First-principles data

DFT (PBEsol) gives a neutral N vacancy (site 5 of 5) in In2B3N5 (Cm) (30-atom cell, from the pure elements) a defect formation energy of 4.50 eV.
DFT (r2SCAN) gives a neutral Ga vacancy (8-fold site) in Ca2Au4AgGa3 (P-4m2) (30-atom cell, μi = μi(pure element)) a defect formation energy of 1.11 eV.
DFT (PBEsol) predicts that neutral antisite Co on the Al sublattice (next to 3 Al, 12 Co and 1 Nb) in TaNbCo8Al2 (P3m1) (36-atom cell, μi = μi(pure element)) has a defect formation energy of 1.17 eV.
hybrid DFT (HSE06) predicts that a neutral Ti vacancy in TiTaGe (P31m) (27-atom cell, μi = μi(pure element)) (remark: doubtful: it includes the strain energy of another functional's geometry) has a defect formation energy of 1.28 eV.
MS0 predicts that a neutral Cs vacancy in Cs2LuAgCl6 (Fm-3m) (40-atom cell, μi = μi(pure element)) (remark: doubtful: it includes the strain energy of another functional's geometry) has a defect formation energy of 5.09 eV.
DFT (r2SCAN) predicts that neutral interstitial O in Hf3Rh4In (R-3m) (32-atom cell, μi = μi(pure element)) has a defect formation energy of -3.24 eV.
PET-OMat-S (machine-learned potential) gives neutral antisite Mg on the Bi sublattice in Mg2Pd4AuBi (R-3m) (32-atom cell, μi = μi(pure element)) a defect formation energy of -0.99 eV.
DFT (r2SCAN) gives neutral antisite Al on the Sn sublattice in La9AlSn2 (P4/mmm) (24-atom cell, μi = μi(pure element)) a defect formation energy of 1.29 eV.
MS-PBEl gives a neutral H interstitial in In3Ga5N8 (Cm) (32-atom cell, from the pure elements) (remark: doubtful: it includes the strain energy of another functional's geometry) a defect formation energy of 1.88 eV.
SOGGA predicts that neutral antisite Sb on the Y sublattice in Y2Sc2CSb2 (I4/mmm) (35-atom cell, μi = μi(pure element)) (remark: doubtful: it includes the strain energy of another functional's geometry) has a defect formation energy of 3.01 eV.
DFT (PBEsol) predicts that neutral antisite Nb on the Hf sublattice (site 4 of 4) in Hf4NbCN4 (Cm) (30-atom cell, μi = μi(pure element)) has a defect formation energy of 1.18 eV.
DFT (r2SCAN) gives a neutral Si vacancy (next to 4 Ge) in Si2GeSn (R3m) (32-atom cell, from the pure elements) a defect formation energy of 2.39 eV.